DFT results

Pb4La2O7 in No. 2 (gap: HSE06, wavelength: 589, thickness: 500) was studied in r²SCAN with spin-orbit coupling, by independent particles and with the shift to HSE06's gap, at 589 nm, where its refractive index n at 589 nm with SOC (below the direct band gap) equals 2.32 and its Δn at 589 nm (with SOC, for hν < direct Eg) equals 0.112.